Simulation summary

At the HSE06 + SOC level, p-type transport in CaHfO3 (calcium hafnium oxide) in #167 shows a Seebeck coefficient at 600 K (doping 1e+18 per cm³) of 703 μV/K, a Seebeck coefficient at 600 K (doping 1e+19 per cm³) of 506 μV/K, a Seebeck coefficient at 600 K (doping 1e+20 per cm³) of 325 μV/K and a Seebeck coefficient at 600 K (doping 1e+21 per cm³) of 204 μV/K.

According to r2SCAN, Mg2ZnO3 in Cmc21 (remark: signs depend on the cell's orientation) has a Pockels coefficient (r33) of 3.18 pm/V, a Pockels coefficient (r13) of -1.27 pm/V, a Pockels coefficient (r23) of -1.20 pm/V, a Pockels coefficient (r51) of -1.01 pm/V and a Pockels coefficient (r42) of -0.92 pm/V.

According to r2SCAN, BaPdRhO6 (barium palladium rhodium oxide) in #149 (T = 300 K) has a lattice thermal conductivity within one 100 nm grain (a) of 5.7 W/(m K), a lattice thermal conductivity within one 100 nm grain (b) of 5.7 W/(m K) and a lattice thermal conductivity within one 100 nm grain (c) of 2.2 W/(m K).

At the r²SCAN + SOC level, electron carriers in L-SbOF in #62 shows a Seebeck coefficient at 600 K (doping 1e+18 per cm³) of -641 μV/K, a Seebeck coefficient at 600 K (doping 1e+19 per cm³) of -443 μV/K, a Seebeck coefficient at 600 K (doping 1e+20 per cm³) of -252 μV/K and a Seebeck coefficient at 600 K (doping 1e+21 per cm³) of -102 μV/K.

At the r²SCAN+rVV10 level, In2Se5 in Cc (at 300 K) shows a lattice thermal conductivity of 1.0 W/(m K), an isotopically pure lattice thermal conductivity of 1.0 W/(m K), a lattice thermal conductivity in 100 nm grains of 0.84 W/(m K), a lattice thermal diffusivity of 0.72 mm²/s, an isochoric heat capacity of 1.43 MJ/(m³ K) and a heat capacity weighted anharmonic linewidth percent of frequency of 2.4.

At the r2SCAN level, CaAgVO4 in Pnma shows an electronic permittivity of 4.09, an ionic permittivity of 7.48, a refractive index of 2.02, a birefringence of 0.175, a reflectance below the gap of 0.114 and an electronic polarisability of 11.7 Å³ per formula unit.

At the r2SCAN level, RbBrO3 in #160 shows an electronic permittivity of 2.73, an ionic permittivity of 3.17, a refractive index of 1.65, a birefringence of 0.133, a reflectance below the gap of 0.061 and an electronic polarisability of 7.87 Å³ per formula unit.

According to r²SCAN+rVV10, Ba3Sb2S7 in C2/c (at 300 K) has a lattice thermal conductivity (a) of 1.1 W/(m K), a lattice thermal conductivity (b) of 1.1 W/(m K) and a lattice thermal conductivity (c) of 1.1 W/(m K).

At the r2SCAN level, Ca2Pd3O8 (calcium palladium oxide) in #12 shows a rms displacement along one axis at 298 K (Ca) of 0.079 Å, a rms displacement along one axis at 298 K (Pd) of 0.062 Å and a rms displacement along one axis at 298 K (O) of 0.082 Å.

At the r²SCAN+rVV10 and r²SCAN level, BaSr3S4 in Cmmm shows a hole Frohlich coupling of 2.59, a hole polaron binding of 93 meV, a hole polaron mass of 1.5 m_e and a mean longitudinal polar phonon of 35 meV.

At the r2SCAN level, La2SiO5 in P21/c shows a nearest neighbours (Si–O) of 1.63 Å and a nearest neighbours (La–O) of 2.28 Å.

At the r2SCAN level, CsH5P2O6 in #15 (remark: has imaginary modes) shows a most imaginary phonon frequency of -479 cm-1, a highest phonon frequency of 2824 cm-1 and a highest longitudinal phonon frequency at gamma of 2824 cm-1.

At the r²SCAN+rVV10 level, Y4OsBr4 (yttrium osmium bromide) in #15 shows a nearest neighbours (Y–Os) of 2.89 Å and a nearest neighbours (Y–Br) of 2.95 Å.

According to r2SCAN, YInWO6 (yttrium indium tungsten oxide) in #102 has a largest longitudinal e of 0.44 C/m², a largest longitudinal d of 2.4 pC/N, a largest shear d of 5.1 pC/N, a size of hydrostatic d of 2.2 pC/N, a largest longitudinal g of 9.9 mV m/N and a largest thickness coupling k2 of 0.3 %.

At the r2SCAN level, Cu2Mg(PO4)2 in #1 (T = 300 K) shows a lattice thermal conductivity (a) of 7.1 W/(m K), a lattice thermal conductivity (b) of 4.9 W/(m K) and a lattice thermal conductivity (c) of 6.1 W/(m K).

According to r²SCAN+U, TiTaV2O6 (titanium tantalum vanadium oxide) in #1 has a highest phonon frequency of 712 cm-1, a highest longitudinal phonon frequency at gamma of 712 cm-1, a mean phonon frequency of 362 cm-1, a Debye temperature of the mean phonon frequency of 695 K, a widest phonon gap of 30 cm-1 and a zero point energy of 67.3 meV/atom.

According to r2SCAN, the Ba-Rh-Pd-Sn compound BaRhPdSn2 in #129 has a resistivity rise at 300 K of 0.35 % per K, a resistivity at 77 K of 5.3 μΩ cm, a resistivity of 8nm wire along best of three axes at 300 K of 39 μΩ cm, a current weighted mean free path at 300 K of 8.3 nm, a Drude lifetime at 300 K of 12 fs and an electronic thermal conductivity by Wiedemann Franz at 300 K of 29 W/(m K).

According to r²SCAN + SOC, holes in WMoSeS3 in P3m1 (remark: The undoped crystal's own electrons and holes change the coefficient by 10 μV/K or more up to 10¹⁹ per cm³ at 900 K, and the second set's often at heavier doping and lower temperature too. Those values hang on the gap, and on giving electrons and holes the same relaxation time. r2SCAN usually makes a gap too narrow. HSE06 gives these bands a gap of 1.08 eV) has a highest power factor over relaxation time (with a coefficient of at least 100 microvolt per K, 300 K) of 3.1 ×10¹⁰ W/(m K² s).

At the r2SCAN level, Pd8In2S (palladium indium sulfide) in #123 shows a superconducting temperature at other mu star (0.10) of 0.00 K and a superconducting temperature at other mu star (0.16) of 0.00 K.

According to r2SCAN, NiGaV3Se8 (nickel gallium vanadium selenide) in #160 has a formation energy of -0.79 eV/atom.

At the HSE06 + SOC level, electrons in TiSnO4 in Cm shows a Seebeck coefficient at 300 K (doping 1e+18 per cm³) of -518 μV/K, a Seebeck coefficient at 300 K (doping 1e+19 per cm³) of -322 μV/K, a Seebeck coefficient at 300 K (doping 1e+20 per cm³) of -146 μV/K and a Seebeck coefficient at 300 K (doping 1e+21 per cm³) of -47 μV/K.

At the r²SCAN+U+rVV10 level, Mn2PdO6 in P-31m (at 600 K) shows a frequency below which heat is carried (50%) of 120 cm-1 and a frequency below which heat is carried (90%) of 278 cm-1.

At the r²SCAN + SOC level, PbSnTe2 (lead tin telluride) in #166 (remark: The undoped crystal's own electrons and holes change the coefficient by 10 μV/K or more up to 10¹⁸ per cm³ at 300 K, up to 10¹⁹ at 600 K and up to 10²⁰ at 900 K, and the second set's often at heavier doping and lower temperature too. Those values hang on the gap, and on giving electrons and holes the same relaxation time. r2SCAN usually makes a gap too narrow. HSE06 gives these bands a gap of 0.06 eV) shows a undoped conductivity over relaxation time (a, 300 K) of 0.56 ×10¹⁸ per Ω m s, a undoped conductivity over relaxation time (a, 600 K) of 2.6 ×10¹⁸ per Ω m s, a undoped conductivity over relaxation time (a, 900 K) of 7.0 ×10¹⁸ per Ω m s, a undoped conductivity over relaxation time (c, 300 K) of 0.54 ×10¹⁸ per Ω m s, a undoped conductivity over relaxation time (c, 600 K) of 2.6 ×10¹⁸ per Ω m s and a undoped conductivity over relaxation time (c, 900 K) of 7.2 ×10¹⁸ per Ω m s.

According to HSE06 + SOC, p-type transport in luzonite Ga0.75Al0.25As in #215 has a highest power factor over relaxation time (300 K) of 8.1 ×10¹⁰ W/(m K² s), a highest power factor over relaxation time (600 K) of 30 ×10¹⁰ W/(m K² s) and a highest power factor over relaxation time (900 K) of 61 ×10¹⁰ W/(m K² s).